PBEsol run on ordered Cd0.4Zn0.6S0.6Se0.4 (R3m, rhombohedral), (11-20) surface plane, 4.0 Å thick film finished: theoretical smallest direct gap = 2.296 eV
HISS run on Cs2ReFBr5 (I4mm, tetragonal), (100) surface plane, 14.9 Å thick film (remark: not the ground state) finished: valence band maximum below the vacuum level = 7.27 eV
BEEF-vdW run on Co8Li3ZnGe4 (I4/mmm) finished: density of states N(E) averaged over approximately EF ± 0.4 eV = 0.619 states/eV per atom
HSE06 run on Ti3ZnC2 (P63/mmc) finished: density of states N(E) averaged over approximately EF ± 0.4 eV = 0.301 states/eV per atom
HSE06 run on tantalum disilicide (TaSi2) (P3112, trigonal), Ti-on-Si substitution (Ti_Si), site fraction 1/18 finished: substitutional energy = 0.92 eV
PET-OMat-S (machine-learned potential) run on La2Zn3Al6 (P-62m, hexagonal), (10-10) surface plane, 6.7 Å thick film finished: surface energy σ = 1.06 J/m2
PET-OMat-S (machine-learned potential) run on Fe3Ni3Pd2 (Cmmm, orthorhombic) finished: E_f = -0.04 eV per atom
HSE06 run on ordered SrMg0.25Zn0.75 (Pmm2, orthorhombic), Y-on-Sr substitution (Y_Sr) (next to 2 Mg and 5 Zn), site fraction 1/16 finished: substitutional energy = 0.25 eV